* CmPt (Pnma): the Hubbard-I limit (on PBEsol, with multiplets scaled as the lanthanides' are) valency of the f-element ion within the Hubbard-I approximation 3, VB → f electron transfer energy in the Hubbard-I limit 3.9 eV